Formula, Space group, Case, Theory, Remark, Result
RhPt3In intermetallic, -, "thin film exposing the (001) face, film thickness ca. 8 Å, Miller indices {110} in the underlying tetragonal lattice, Ga substitution at the outermost In positions", DFT (PBEsol), -, average nearest-neighbor distance 2.684 Å; thickness between the outermost atoms 5.732 Å; distance from a substituted site to the nearest host atom in the film 2.641 Å
Nb2Mo3Si10, Fmmm, "(010) surface, 8.0 Å film", DFT (PBEsol), -, E_vac − E_F 4.3 eV
hexagonal GaN, -, "Co-on-Ga substitution (CoGa), substitution level 1/18", hybrid DFT (HSE06), doubtful: it includes the strain energy of another functional's geometry, substitution energy 2.5 eV
Hf4GeC2Bi(11-20), P-6m2, film 5.0 angstroms in thickness, hybrid DFT (HSE06), doubtful: it includes the strain energy of another functional's geometry, γ_surf 2.0 J/m2